Computed values

We ran r2SCAN + a Boltzmann size-effect model on D019 Ni₃Sn ((10-11) top surface, current in that plane and perpendicular to [-12-10], single crystal with fully diffuse surfaces) (remark: not checked against measurements; its bulk resistivity comes from a calculation that missed its lab check) and found that its ρ_film (5 nm, 295 K) is 25.9 μΩ·cm, its ρ_film (10 nm, 295 K) is 19.6 μΩ·cm and its ρ_film (20 nm, 295 K) is 16.0 μΩ·cm.
When L11 PtCu (R3̄m) ((10-10) top surface, current in that plane and perpendicular to [-12-10], single crystal with fully diffuse surfaces) is calculated with r2SCAN + a Boltzmann size-effect model (remark: not checked against measurements; its bulk resistivity comes from a calculation that missed its lab check), the ρ_film (5 nm, 295 K) is 21.9 μΩ·cm, the ρ_film (10 nm, 295 K) is 13.6 μΩ·cm and the ρ_film (20 nm, 295 K) is 9.19 μΩ·cm.
We ran PBEsol + a Boltzmann size-effect model on C15 Al₂Ca (Fd3̄m) (averaged over orientations, single crystal with fully diffuse surfaces) (remark: not checked against measurements; its bulk resistivity comes from a calculation that missed its lab check) and found that its ρ_film (5 nm, 295 K) is 20.8 μΩ·cm, its ρ_film (10 nm, 295 K) is 15.5 μΩ·cm, its ρ_film (20 nm, 295 K) is 12.8 μΩ·cm and its ρ_film (50 nm, 295 K) is 11.1 μΩ·cm.
When hexagonal close-packed osmium ((11-20) top surface, current along [0001], single crystal with fully diffuse surfaces) is calculated with r2SCAN + a Boltzmann size-effect model, the ρ_film (5 nm, 295 K) is 8.16 μΩ·cm, the ρ_film (10 nm, 295 K) is 6.98 μΩ·cm and the ρ_film (20 nm, 295 K) is 6.35 μΩ·cm.
When YNi₄Si (Cmmm) ((001) top surface, current in that plane and perpendicular to [110], single crystal with fully diffuse surfaces, with the a axis shorter than b) is calculated with r2SCAN + a Boltzmann size-effect model (remark: not checked against measurements; its bulk resistivity comes from a calculation that missed its lab check), the ρ_film (5 nm, 295 K) is 28.4 μΩ·cm, the ρ_film (10 nm, 295 K) is 23.0 μΩ·cm and the ρ_film (20 nm, 295 K) is 20.0 μΩ·cm.
When Mg₂Rh (I4/mmm) (averaged over orientations, single crystal with fully diffuse surfaces) is calculated with r2SCAN + a Boltzmann size-effect model (remark: not checked against measurements; its bulk resistivity comes from a calculation that missed its lab check), the ρ_film (5 nm, 295 K) is 18.0 μΩ·cm, the ρ_film (10 nm, 295 K) is 12.4 μΩ·cm, the ρ_film (20 nm, 295 K) is 9.36 μΩ·cm and the ρ_film (50 nm, 295 K) is 7.36 μΩ·cm.
We ran r2SCAN + a Boltzmann size-effect model on CsCl-type RuGa ((001) top surface, current along [100], single crystal with fully diffuse surfaces) (remark: not checked against measurements; its bulk resistivity comes from a calculation that missed its lab check) and found that its ρ_film (5 nm, 295 K) is 14.9 μΩ·cm, its ρ_film (10 nm, 295 K) is 12.5 μΩ·cm and its ρ_film (20 nm, 295 K) is 11.4 μΩ·cm.
We ran PBEsol + a Boltzmann size-effect model on NbAu₂ (P6/mmm) ((10-11) top surface, current in that plane and perpendicular to [-12-10], single crystal with fully diffuse surfaces) (remark: not checked against measurements; its bulk resistivity comes from a calculation that missed its lab check; the phonons aren't converged; the lattice has imaginary phonons at 295 K in one or more functionals) and found that its ρ_film (5 nm, 295 K) is 47.4 μΩ·cm, its ρ_film (10 nm, 295 K) is 33.5 μΩ·cm and its ρ_film (20 nm, 295 K) is 26.2 μΩ·cm.
When delta-Ni₃Sb (averaged over orientations, single crystal with fully diffuse surfaces, with the a axis shorter than b) is calculated with RPBE + a Boltzmann size-effect model (remark: not checked against measurements; its bulk resistivity comes from a calculation that missed its lab check), the ρ_film (5 nm, 295 K) is 24.8 μΩ·cm, the ρ_film (10 nm, 295 K) is 19.9 μΩ·cm, the ρ_film (20 nm, 295 K) is 17.4 μΩ·cm and the ρ_film (50 nm, 295 K) is 16.0 μΩ·cm.
When FeB-type TiSi (Pnma) ((110) top surface, current along [001], single crystal with fully diffuse surfaces) is calculated with r2SCAN + a Boltzmann size-effect model (remark: not checked against measurements; its bulk resistivity comes from a calculation that missed its lab check), the ρ_film (5 nm, 295 K) is 48.3 μΩ·cm, the ρ_film (10 nm, 295 K) is 34.9 μΩ·cm and the ρ_film (20 nm, 295 K) is 27.5 μΩ·cm.
We ran r2SCAN + a Boltzmann size-effect model on NbPd₂ (Immm) ((010) top surface, current along [100], single crystal with fully diffuse surfaces) (remark: not checked against measurements; its bulk resistivity comes from a calculation that missed its lab check) and found that its ρ_film (5 nm, 295 K) is 15.7 μΩ·cm, its ρ_film (10 nm, 295 K) is 12.6 μΩ·cm and its ρ_film (20 nm, 295 K) is 11.0 μΩ·cm.
When Li₂PdAl (F4̄3m) ((110) top surface, current along [1-10], single crystal with fully diffuse surfaces) is calculated with r2SCAN + a Boltzmann size-effect model (remark: not checked against measurements; its bulk resistivity comes from a calculation that missed its lab check), the ρ_film (5 nm, 295 K) is 12.8 μΩ·cm, the ρ_film (10 nm, 295 K) is 10.4 μΩ·cm and the ρ_film (20 nm, 295 K) is 8.93 μΩ·cm.